DFT results

At the r²SCAN level, Al$_{4}$AsSb$_{3}$ (space group I$\bar{4}$2m, #121) shows a ΔH$_{f}$ of -0.33 eV/atom.

According to r²SCAN, InRu$_{4}$Sc$_{5}$ (space group P4/mmm, #123) has a ΔH$_{f}$ of -0.63 eV/atom.

At the HSE level, GaIn$_{2}$Te$_{2}$Se (space group I4mm, #107) (remark: doubtful: it includes the strain energy of another functional's geometry) shows a ΔH$_{f}$ of -0.33 eV/atom.

At the HSE level, Zn$_{2}$CuP$_{2}$O$_{8}$ (space group P$\bar{1}$, #2) shows a ΔH$_{f}$ of -1.94 eV/atom.

According to r²SCAN, CaY2Ag6 (space group P6/mmm) has a ΔH$_{f}$ of -0.26 eV/atom.

According to r²SCAN, Ge$_{4}$C (space group C2/m, #12) has a ΔH$_{f}$ of 0.37 eV/atom.

According to rVV10, CuAgS$_{6}$ (space group C2/m, #12) has a ΔH$_{f}$ of -0.12 eV/atom.

According to r²SCAN, BeP2 (space group C2/c) has a ΔH$_{f}$ of -0.40 eV/atom.

According to r²SCAN, ZrTiPd6 (space group P63/mmc) has a ΔH$_{f}$ of -0.75 eV/atom.

According to SOGGA, Eu$_{2}$SeS$_{3}$ (space group Imm2, #44) (remark: doubtful: it includes the strain energy of another functional's geometry) has a ΔH$_{f}$ of -1.47 eV/atom.

According to GGA-PBEsol, ReEuBa$_{2}$O$_{6}$ (space group Fm$\bar{3}$m, #225) (remark: not the ground state) has a ΔH$_{f}$ of -2.62 eV/atom.

At the r²SCAN level, NiV$_{2}$Si$_{2}$ (space group C2/m, #12) shows a ΔH$_{f}$ of -0.50 eV/atom.

According to optB88-vdW, CaLi4AsP (space group P2/m) (remark: doubtful: it includes the strain energy of another functional's geometry) has a ΔH$_{f}$ of -0.94 eV/atom.

At the SevenNet-l3i5 (machine-learned potential) level, ScMn4P2 (space group P42/mnm) shows a ΔH$_{f}$ of -0.73 eV/atom.

According to r²SCAN, AuCu$_{5}$Co$_{4}$Hf$_{6}$ (space group Amm2, #38) has a ΔH$_{f}$ of -0.22 eV/atom.

At the GGA-PBEsol level, CdAgNaSe$_{2}$ (space group P3m1, #156) shows a ΔH$_{f}$ of -0.57 eV/atom.

According to rev-vdW-DF2, W$_{2}$Nb$_{4}$SiGe$_{3}$ (space group Amm2, #38) (remark: doubtful: it includes the strain energy of another functional's geometry) has a ΔH$_{f}$ of -0.18 eV/atom.

According to SCAN+rVV10, SrScCuTe3 (space group Cmcm) (remark: doubtful: it includes the strain energy of another functional's geometry) has a ΔH$_{f}$ of -1.24 eV/atom.

According to r²SCAN, SnHfS$_{4}$ (space group Imma, #74) has a ΔH$_{f}$ of -1.10 eV/atom.

At the PBEsol+D3(BJ) level, Zn2Si2PAs3 (space group C2) shows a ΔH$_{f}$ of -0.10 eV/atom.

At the GGA-PBEsol level, NiCuZnAl (space group F-43m) shows a ΔH$_{f}$ of -0.33 eV/atom.

At the SevenNet-0+D3(BJ) (machine-learned potential) level, TeP2O6Cl2 (space group P-3) shows a ΔH$_{f}$ of -1.61 eV/atom.

According to N12, TaNbW4 (space group P-1) has a ΔH$_{f}$ of -0.08 eV/atom.

At the r²SCAN level, MoW3Rh8 (space group Cm) shows a ΔH$_{f}$ of -0.25 eV/atom.

According to PBEsol+SOC, TaSi$_{6}$C$_{7}$ (space group R3m, #160) (remark: doubtful: it includes the strain energy of another functional's geometry) has a ΔH$_{f}$ of -0.15 eV/atom.

According to PET-MAD-S 1.6 (machine-learned potential), Al$_{4}$NPAs$_{2}$ (space group I$\bar{4}$2m, #121) has a ΔH$_{f}$ of -0.72 eV/atom.

According to N12, TiTaMoCo (space group F-43m) (remark: doubtful: it includes the strain energy of another functional's geometry) has a ΔH$_{f}$ of -0.23 eV/atom.

According to PBEsol+D3(BJ), Ba2Cu3AgO4 (space group C2/m) has a ΔH$_{f}$ of -1.36 eV/atom.

At the DFT-LDA level, Zn$_{8}$SeTe$_{7}$ (space group Pmm2, #25) shows a ΔH$_{f}$ of -0.44 eV/atom.

According to MS1, Sn2TiO4 (space group P42/mbc) (remark: doubtful: it includes the strain energy of another functional's geometry) has a ΔH$_{f}$ of -2.12 eV/atom.

According to MACE-MPA-0 (machine-learned potential), monoclinic AgInSeSO8 (space group Cm) has a ΔH$_{f}$ of -1.19 eV/atom.

At the mBEEF level, Pb$_{2}$RuSrO$_{6}$ (space group P2$_{1}$/c, #14) (remark: doubtful: it includes the strain energy of another functional's geometry) shows a ΔH$_{f}$ of -1.56 eV/atom.